Calculated properties

oxygen vacancy near the GeO2/Ge(111) interface, 4.7 Å from interface 1 in a-GeO2, coordinated by 2 Ge by HSE06 (remark: one site in one model; one charge is only metastable; this method missed its lab check) -> transition level above valence band of Ge (+2/+1) -0.18 eV, transition level below conduction band of Ge (+2/+1) 0.84 eV, transition level above valence band of amorphous GeO2 (+2/+1) 3.26 eV, transition level below conduction band of amorphous GeO2 (+2/+1) 1.93 eV, transition level above valence band of Ge (+2/0) -0.91 eV, transition level below conduction band of Ge (+2/0) 1.58 eV